First-principles data

- Sn_3 on unpassivated Si(100) p(2×2) (buckled-dimer reconstruction), lowest-energy isomer identified, without surface reaction: DFT-PBEsol (remark: the same calculation in r2SCAN+rVV10 missed its lab check; the program warned about an electronic state) binding energy per atom against free atoms (positive if bound) 3.87 eV
- a 6-atom In cluster on a free monolayer of MoS2, with one top S in 16 missing, lowest form found, unreacted with the surface: DFT-PBEsol (remark: the same calculation in r2SCAN+rVV10 missed its lab check; a larger cell may hold a lower, longer shape; the flat form isn't level) binding energy per atom against free atoms (positive if bound) 2.30 eV